Computed values

SrCaAu2Zn2 (space group Pmc21), 1 + 1 superlattice / DFT (r2SCAN) / DOS within ~0.4 eV of E_F: 0.532 states/eV per atom
1T-niobium(IV) selenide / vdW-DF / DOS within ~0.4 eV of E_F: 0.556 states/eV per atom
Heusler FeCo2Ge / DFT (r2SCAN) / DOS within ~0.4 eV of E_F: 0.232 states/eV per atom / Voigt–Reuss–Hill shear modulus: 102.4 GPa / Hill-averaged Young's modulus: 264.4 GPa / single-crystal elastic constant C11: 300.5 GPa / single-crystal elastic constant C12: 166.4 GPa / single-crystal elastic constant C44: 136.0 GPa
BaSrMg4Cu2In2 (space group P4mm), 1 + 1 superlattice / hybrid DFT (HSE06) / DOS within ~0.4 eV of E_F: 0.524 states/eV per atom
monoclinic ScTi2Co (space group P21/m) / MS-PBEl / DOS within ~0.4 eV of E_F: 1.238 states/eV per atom
monoclinic NiZr (space group P21/m) / DFT-PBEsol / DOS within ~0.4 eV of E_F: 0.821 states/eV per atom
tetragonal NiCu3 (space group I4/mmm) / DFT (LDA) / DOS within ~0.4 eV of E_F: 0.504 states/eV per atom
tetragonal Li2RuIrNi2Ga2 (space group P-4m2), superlattice, 1/1 stacking / SCAN / DOS within ~0.4 eV of E_F: 0.543 states/eV per atom